Calculated properties

Compound	Space group	Functional	ΔHf [eV atom⁻¹]
tetragonal Cs2SiTe3	P4_2/m	r2SCAN+rVV10	-0.81